Calculated properties

At the r²SCAN+rVV10 level, the hydrogen interstitial (H_i) in the vicinity of the monolayer MoS2/a-SiO2 interface (0.4 Å into the monolayer MoS2 from interface 1, bonded to 1 O at charge +1, bonded to 1 H at charge -1, Fermi level at the VBM of monolayer MoS2, against H2 molecules) (remark: one site in one model; not checked against measurements) shows a formation energy (q = 0) of 1.58 eV.
According to r2SCAN, Sb on Si's site near the interface of SiO2 on Si0.75Ge0.25(001) strained to Si (1.7 Å into the amorphous SiO2 from interface 1, at a site bonded to 4 O, Fermi level at the VBM of Si0.75Ge0.25, against rhombohedral Sb and Si) (remark: one site in one model; includes a wider rearrangement of the stack; not checked against measurements) has a formation energy (q = +1) of 5.20 eV and a formation energy (q = 0) of 4.98 eV.
According to DD-PBE0, H interstitial in amorphous In-Ga-Sn-O (In:Ga:Sn = 4:1:1) (site average, E_F at the conduction-band edge, referenced to ½H2) (remark: a learned potential made the glass; not checked against measurements; some of its traps are shallow in r2SCAN, and may ionise in a larger cell) has a defect formation energy, q = -1 of 0.53 eV.
According to rev-vdW-DF2, SiH3SiH2SiH2 on amidinate-precovered (1.3 iPr-amd nm⁻²) Si-terminated CoSi2(111) (1.49 nm² cell, iPr-amd: N,N'-diisopropylacetamidinate) (remark: this method missed its lab check on clean surfaces) has an energy of formation from SiH4(g) and H2(g) of -0.85 eV.
At the HISS level, N on O's site near the interface of amorphous Al2O3 on amorphous InGaZn4O7 (0.0 Å into the amorphous Al2O3 from interface 1, at a site bonded to 2 Al + 2 Zn, Fermi level at the VBM of amorphous InGaZn4O7, against N2 molecules and O2 molecules) (remark: one site in one model; includes a wider rearrangement of the stack; not checked against measurements) shows a formation energy (q = +3) of -0.19 eV and a formation energy (q = +2) of 0.85 eV.
At the HISS level, N vacancy near the amorphous Al2O3/amorphous Si3N4 interface (4.1 Å into the amorphous Si3N4 from interface 2, site bonded to 2 Si, E_F at the VBM of amorphous Si3N4, vs. N2 molecules) (remark: one site in one model; not checked against measurements) shows a formation energy (q = +1) of -0.57 eV, a formation energy (q = 0) of 2.85 eV and a formation energy (q = -1) of 6.48 eV.
At the RPBE//rev-vdW-DF2 level, CH2C adsorbed on C-precovered Ir(111) with 3.9 C atoms per nm² (in-plane cell area 1.03 nm²) (remark: the same calculation in rev-vdW-DF2 missed its lab check on clean surfaces; the search may have missed a lower arrangement of the layer) shows an energy of formation from CH4(g) and H2(g) of 2.61 eV and a change in E_ads with respect to the pristine surface (positive = less strongly bound) of 0.52 eV.
At the HISS level, interstitial O in amorphous In-Zn oxide (In:Zn = 1:5) (at a site where it rests at charge 0 as a peroxide ion, with O bonded to In at 2.16 Å, In at 2.21 Å, and O bonded to Zn at 1.97 Å, Zn at 2.00 Å, Fermi level at the conduction band minimum, against ½O2) (remark: a learned potential made the glass; not checked against measurements, and a related check on crystals missed; one site in one model; includes a lasting rearrangement of the glass) shows a defect formation energy, q = -2 of -2.16 eV.
According to HISS, O interstitial in amorphous In-Ga-Zn-O (In:Ga:Zn = 1:2:1) (site whose q = 0 optimized structure is a peroxide, cation distances 2.03 Å (Zn) and 2.17 Å (In) for one O, 2.18, 2.25 and 2.52 Å (all In) for the other, n-type limit with E_F at the CBM, ½O2 reservoir) (remark: a learned potential made the glass; not checked against measurements, and a related check on crystals missed; one site in one model; a lower form exists) has a defect formation energy, q = -2 of -3.14 eV.
According to r2SCAN, H_i near the interfaces of ZrO2 with a SiO2 interlayer on Si(001) (1.6 Å into the amorphous ZrO2 from interface 3, the second interface of SiO2 with ZrO2, bonded to 1 O at charge +1, bonded to 2 Zr at charge -1, Fermi level at the VBM of Si, against H2 molecules) (remark: one site in one model; its depth differs with its charge; not checked against measurements) has a formation energy (q = -1) of 0.98 eV.
At the HSE06 (relaxed in HSE06) level, Cl interstitial in amorphous In-Ga-Zn-O (In:Ga:Zn = 5:1:3) (site average, E_F at the conduction-band edge, referenced to ½Cl2) (remark: a learned potential made the glass; not checked against measurements) shows a defect formation energy, q = -1 of -0.50 eV.
According to r2SCAN, substitutional N on the O site in amorphous Ga-Zn-O (Ga:Zn = 5:1) (averaged over sites, Fermi level at E_C, chemical potentials from ½N2 and ½O2) (remark: a learned potential made the glass; not checked against measurements, and a related check on crystals missed) has a defect formation energy, q = +1 of 6.02 eV and a defect formation energy, q = -1 of 3.38 eV.
According to rev-vdW-DF2, CH3CHI adsorbed on Ru(0001) precovered with 1.9 chd per nm² (1.59 nm² cell, chd: 1,3-cyclohexadiene) (remark: this method missed its lab check on clean surfaces; an adsorbed state may be short-lived) has a formation energy referenced to gas-phase CH4, HI and H2 of 2.05 eV.
At the r²SCAN+rVV10//rev-vdW-DF2 level, atomic H adsorbed on Al-terminated γ-TiAl(110) precovered with 21.2 F per nm² (in-plane cell area 1.37 nm²) (remark: the same calculation in rev-vdW-DF2 missed its lab check on clean surfaces; the surface itself rearranges; the layer rearranges into a lower form than its reference; an adsorbed state may be short-lived; may include a further rebuilding of the surface; the layer is metastable; the slab's lower magnetic state isn't used) shows a formation energy E_f with respect to gaseous H2 of -0.66 eV and a change in E_ads with respect to the pristine surface (positive = less strongly bound) of -0.02 eV.
According to RPBE//rev-vdW-DF2, cyclo[CCCHCHCHCH] adsorbed on Si/Ti-terminated Ti5Si3(0001) (remark: the same calculation in rev-vdW-DF2 missed its lab check; the program warned about an electronic state) has an energy of formation from CH4(g) and H2(g) of 6.64 eV.
At the HSE06 level, interstitial H near the interface of GeO2 on Ge(111) (2.2 Å into the amorphous GeO2 from interface 1, bonded to 1 O at charge +1, bonded to 1 O at charge -1, Fermi level at the VBM of Ge, against H2 molecules) (remark: one site in one model; the H stays a proton, with its electrons on the stack's own atoms; not checked against measurements) shows a formation energy (q = 0) of 0.53 eV and a formation energy (q = -1) of 1.03 eV.
At the rev-vdW-DF2 level, Hf(HCl)(NH2)Cp2Cl adsorbed on Hf/N-terminated HfN(100) (remark: this method missed its lab check; an adsorbate's ring lies on the surface, and has nearly left its metal; some starts fell apart, so it may be short-lived) shows a formation energy (reference states: Hf(s), CH4(g), HCl(g), NH3(g), H2(g)) of 4.66 eV.
According to optB88-vdW//rev-vdW-DF2, Ni(C2H4)Cl surface species on a Ni2Al3(10-11) slab with aluminum termination (remark: the same calculation in rev-vdW-DF2 missed its lab check; a bond is so stretched that an adsorbate may be little more than its pieces) has a ΔE_form (ref. Ni(s), CH4(g), HCl(g), H2(g)) of -1.29 eV.
At the rev-vdW-DF2 level, SiH2CH3 adsorbate on Ni/Si-terminated NiSi(111) with a preadsorbed iPr-dad density of 0.6 nm⁻² (1.54 nm² cell, iPr-dad: 1,4-diisopropyl-1,4-diazabutadiene) (remark: this method missed its lab check on clean surfaces) shows a formation energy referenced to gas-phase CH4, SiH4 and H2 of -0.75 eV.
At the r²SCAN+rVV10//rev-vdW-DF2 level, SiH3SiH2SiH2 adsorbed on Co/Si-terminated CoSi(100) precovered with 1.9 (Cp) per nm² (1.56 nm² cell) (remark: the same calculation in rev-vdW-DF2 missed its lab check on clean surfaces; an adsorbate has partly split; the slab's lower magnetic state isn't used) shows an energy of formation from SiH4(g) and H2(g) of -3.67 eV.
At the HSE06 level, interstitial O near the interface of Al2O3 on As-terminated In0.5Ga0.5As(001) (3.1 Å into the In0.5Ga0.5As from interface 1, the upper As-terminated (001) face of In0.5Ga0.5As against Al2O3, bonded to 1 As + 1 Ga at charge 0, bonded to 1 Al + 1 Ga at charge -2, Fermi level at the VBM of In0.5Ga0.5As, against O2 molecules) (remark: one site in one model; not converged with the cell's size; its depth differs with its charge; not checked against measurements) shows a formation energy (q = -1) of -0.58 eV.
At the HISS level, an O vacancy near the interface in HfO2/SiO2/Si(110) (1.2 Å into the amorphous SiO2 from interface 1, the upper (110) face of Si against SiO2, at a site bonded to 2 Si, Fermi level at the VBM of Si, against O2 molecules) (remark: one site in one model; not checked against measurements) shows a formation energy (q = +2) of 6.02 eV and a formation energy (q = -1) of 7.38 eV.
According to RPBE//rev-vdW-DF2, Ru(CH3CH(CH2)CH3)Cl3 on Al/Ru-terminated RuAl(110) (remark: the same calculation in rev-vdW-DF2 missed its lab check) has a ΔE_form (ref. Ru(s), CH4(g), HCl(g), H2(g)) of 1.91 eV.
According to r²SCAN+rVV10//rev-vdW-DF2, AlFI/D0_23-ZrAl3(110) (Al-terminated) (remark: the same calculation in rev-vdW-DF2 missed its lab check) has a ΔE_form (ref. Al(s), HF(g), HI(g), H2(g)) of -3.81 eV.
At the HISS level, self-trapped holes (a peroxide at charge +2) in amorphous In-Ga oxide (In:Ga = 1:5) (on atoms within a few Å of an O site at the top of the valence band, originally bonded to Ga at 1.77 Å, Ga at 1.78 Å, Fermi level at the conduction band minimum, against the perfect film) (remark: a learned potential made the glass; not checked against measurements, and a related check on crystals missed; one site in one model) shows a defect formation energy, q = +2 of 4.98 eV.
According to optB88-vdW//rev-vdW-DF2, SiH3SiH2SiH2 adsorbed on Si-terminated MnP-type RhSi(011) (axes b < a < c) precovered with 8.8 Cl per nm² (in-plane cell area 1.58 nm²) (remark: the same calculation in rev-vdW-DF2 missed its lab check on clean surfaces) has an energy of formation from SiH4(g) and H2(g) of -1.28 eV and a change in E_ads with respect to the pristine surface (positive = less strongly bound) of 0.26 eV.
According to HSE06, V_O in a-In-Si-O (In:Si = 5:1) (mean over 12 sampled sites with 2 In + 1 Si around O, Fermi level at the conduction band bottom, relative to ½O2) (remark: a learned potential made the glass; not checked against measurements; some of its traps are shallow in r2SCAN, and may ionise in a larger cell) has a defect formation energy, q = 0 of 4.25 eV.
At the r²SCAN+rVV10//rev-vdW-DF2 level, cyclo[CCHCHCHCH] adsorbed on Si-terminated IrSi(011) (axes b < a < c) precovered with 15.3 Si per nm² (in-plane cell area 1.57 nm²) (remark: the same calculation in rev-vdW-DF2 missed its lab check on clean surfaces; the surface itself rearranges; an adsorbed state may be short-lived; the layer is metastable) shows an energy of formation from CH4(g) and H2(g) of 5.83 eV and a change in E_ads with respect to the pristine surface (positive = less strongly bound) of -0.19 eV.
According to r²SCAN+rVV10//rev-vdW-DF2, CH3N(CH3)CH2CH surface species on a NiAl(100) slab with aluminum termination (remark: the same calculation in rev-vdW-DF2 missed its lab check) has a formation energy referenced to gas-phase CH4, NH3 and H2 of 2.44 eV.
At the HSE06 level, O-vacancy defect near the interface between SiO2 and Si(110) (in a-SiO2 2.6 Å from interface 2, at a site bound to 2 Si, Fermi energy at the Si valence-band edge, against the isolated O2 molecule) (remark: one site in one model; the carrier is trapped on other atoms nearby; its rebonding leaves an atom further out short of a bond; not checked against measurements) shows a formation energy (q = +1) of 6.09 eV.
At the HSE06 level, interstitial C near the interface of SiO2 on 4H-SiC(11-20) (2.5 Å into the amorphous SiO2 from interface 2, bonded to 2 O + 1 Si at charge +2, bonded to 2 O + 1 Si at charge -2, Fermi level at the VBM of 4H-SiC, against graphite) (remark: one site in one model; includes a wider rearrangement of the stack; its rebonding leaves an atom further out short of a bond; the defect moves or rebonds away from this site; not converged with the cell's size; not checked against measurements) shows a formation energy (q = +2) of 2.39 eV.
According to RPBE//rev-vdW-DF2, Mo(CH3C(O)CC(CH3)O)(acac) adsorbed on Mo(110) precovered with 11.4 O per nm² (1.75 nm² cell, acac: acetylacetonate) (remark: the same calculation in rev-vdW-DF2 missed its lab check on clean surfaces; the layer rearranges into a higher form than its reference, and a lower one may exist; an adsorbed state may be short-lived; the layer has a lower arrangement that the search missed) has a ΔE_form (ref. Mo(s), CH4(g), H2O(g), H2(g)) of 14.66 eV and a change in E_ads with respect to the pristine surface (positive = less strongly bound) of 3.84 eV.